DFT results

indium gallium zinc oxide (ZnInGaO4) (space group R3m), Pt(Zn) defect, ordered model, q = +2, spin moment 2 μ_B by HSE06 hybrid DFT (remark: its small supercell probably lowers the symmetry) -> on-site force constant of Pt along the softest direction 17.0 eV/Å², on-site force constant of Pt along the intermediate principal axis 19.6 eV/Å², Pt self-force constant along the stiffest principal axis 35.2 eV/Å²
the aqueous cleavage of the Si-Si bond of SiH(SiH3)2-SiH3 (a cluster model of silicon) by water (helped by F⁻), 3 further explicit waters, etchant at 1 mol/L, associative path by DLPNO-CCSD(T)/CBS//B3LYP-D4 plus ωB97M-V/SMD solvation (remark: this method missed its lab check) -> free energy of the product complex with respect to the isolated reactants at 25 °C -19.3 kJ/mol
adsorbed layer of Zn atoms on Ru(0001), 1.02 nm² surface supercell by harmonic free energies on optB88-vdW//rev-vdW-DF2 (remark: not checked against measurements; rough, and ignores reactions; a lower bound, as no denser layer was counted) -> equilibrium coverage (200 °C, under 10 Pa of Zn) 15.7 per nm², equilibrium coverage (300 °C, under 10 Pa of Zn) 15.7 per nm², equilibrium coverage (400 °C, under 10 Pa of Zn) 15.7 per nm²
CF2 adsorbed on bare W(110), coverage 0.88 per nm², intact by vdW-DF2 (remark: at best metastable, as a reacted form is lower in r2SCAN+rVV10) -> min. d(C–W), adsorbate C to surface W 2.08 Å
the gas-phase reaction MnCp(vtms)(CO)2 → MnCp(CO)2 + SiMe3(vinyl), vtms: vinyltrimethylsilane by a collision-limit estimate on ωB97M(2)//PBE0-D3(BJ) (remark: not checked against measurements; far from the other functionals; a ground state's spin is unsure) -> upper limit of log10 k∞ (k∞ in s⁻¹) at 200 °C -5.4, upper limit of log10 k∞ (k∞ in s⁻¹) at 300 °C -0.8, upper limit of log10 k∞ (k∞ in s⁻¹) at 400 °C 2.5
*MoO2Br2 → *MoO2Br + *Br over Mo(321) by rev-vdW-DF2 (remark: this method missed its lab check; it probably has a faster way to split; only an estimate, as no saddle converged) -> E_a from the adsorbed reactant 0.14 eV, saddle-point energy with respect to the gaseous reactant -6.33 eV
InP (space group F-43m) doped with S to 1.2×10²¹ cm⁻³ (6.25% substitution of P), non-SOC calculation, ordered array of charge-neutral dopants, undoped r2SCAN+rVV10 cell parameters by TASK on r²SCAN geometries (remark: the same calculation in HSE06 missed its lab check) -> computed ΔE_g on doping (host-like band edges) -0.096 eV
an O vacancy holding two H in amorphous In-Ga-Zn oxide (In:Ga:Zn = 2:1:1), mean over sites by HSE06 (relaxed in HSE06) + transition-state theory with r²SCAN prefactors (remark: a learned potential made the glass; not checked against measurements) -> log10 of the hop rate (s⁻¹) for the lowest-barrier H jump between metal atoms, charge state 0, 100 °C 6.0, log10 of the hop rate (s⁻¹) for the lowest-barrier H jump between metal atoms, charge state 0, 250 °C 8.1, log10 of the hop rate (s⁻¹) for the lowest-barrier H jump between metal atoms, charge state 0, 400 °C 9.2
amorphous Al2O3 with 7.2 OH per nm², reaction O-H* + IMe → O* and (IMe·H)* (IMe = 1,3-dimethylimidazol-2-ylidene), 1.11 nm² cell, gas at 10 Pa by transition-state theory on optB88-vdW//r²SCAN+rVV10 (remark: r2SCAN+rVV10 missed its lab check on sticking probabilities; no saddle was found; one patch of a glass that a learned potential made; the slab has a lower form) -> log10 of the one-way (forward) rate per site in s⁻¹ at 250 °C, with no reverse reaction 4.4
clean Cu(111) surface versus an a-SiO2 surface with 4.1 OH groups per nm², initial uptake of methoxo(methyl)bis(methylcyclopentadienyl)hafnium after the inhibitor butylphosphonic acid (100 Pa; a layer with a one-molecule gap in each cell wherever it stays), under 10 Pa of precursor by transition-state theory on optB88-vdW//r²SCAN+rVV10 (no better than guessing on published processes) (remark: r2SCAN+rVV10 missed its lab check on sticking probabilities; first steps on ideal surfaces, not a film's selectivity; one patch of a glass that a learned potential made; the reference surface relaxed to a lower form; the slab has a lower form; this approach missed its lab check on selectivity; uptake on Cu(111) may be too low; uptake on SiO2 is rough) -> orders of magnitude by which uptake on Cu(111) is faster than on SiO2 at 150 °C -24.2, orders of magnitude by which uptake on Cu(111) is faster than on SiO2 at 250 °C -19.5, orders of magnitude by which uptake on Cu(111) is faster than on SiO2 at 350 °C -16.3
gas-phase reaction SiH2Cl2 → SiCl2 + H2 by optB88-vdW//PBE0-D3(BJ) (remark: the same calculation in ωB97M-V missed its lab check on main-group barriers) -> single-step activation enthalpy at 298 K 278.1 kJ/mol
wurtzite AlN with Nd on 16.7% of the cation sites, stress-free, one quasi-random Al40Nd8N48 cell, uniform polarization reversal through the layered hexagonal structure by HSE06 on r²SCAN+rVV10 geometries (remark: not checked against measurements) -> energy barrier to polarisation reversal, ΔE_b 291.8 meV per formula unit
FE Hf0.5Zr0.5O2(001) (Pca2_1) between Si-terminated CoSi2(001) plates with no voltage across them, 6 cation planes across the film, ordered alloy configuration, misfit taken up by straining the fluorite-type CoSi2, abrupt single-domain approximation, P measured from cubic fluorite by PBEsol on r²SCAN+rVV10 geometries (remark: the same calculation in HSE06 missed its lab check; the electrode is strained by up to 5.1%; the film is so thin that its interfaces distort its middle) -> Schottky barrier for electrons Φ_Bn (P away from the contact) 1.30 eV, Φ_n (P pointing toward the interface) 1.24 eV, depth of the valence-band maximum below the electrode Fermi level (P away from the interface) 2.78 eV, E_F − E_V at the interface that the polarisation points towards 2.85 eV
indium arsenide (InAs), C(As) defect, q = -1, n_def = 1 × 10²⁰ cm⁻³, no scattering by free carriers by PBEsol (partly with r²SCAN force constants) + T-matrix and Boltzmann transport (remark: the same calculation in r2SCAN missed its lab check on dopants that give free carriers; the host's gap nearly or wholly closes in this functional) -> LTC at 300 K with the defect modelled solely by its mass difference ΔM 18.5 W/mK
titanium disilicide (TiSi2) (space group Cmcm), unsupported (001) film with a thickness of 0.53 nm, made, 3 monolayers by r2SCAN meta-GGA -> relaxed interlayer distance between layers 1 and 2 from the top 1.789 Å, relaxed interlayer distance between layers 2 and 3 from the top 1.789 Å
B2 Ba1 Rh2 (space group I4/mmm), crystal structure from r2SCAN by DFT (PBEsol) -> G/A (ballistic) across (001) 0.194 ×10¹⁵ S/m², G/A (ballistic) across (100) 0.275 ×10¹⁵ S/m², G/A (ballistic) across (110) 0.301 ×10¹⁵ S/m², G/A (ballistic) across (101) 0.272 ×10¹⁵ S/m², G/A (ballistic) across (111) 0.297 ×10¹⁵ S/m²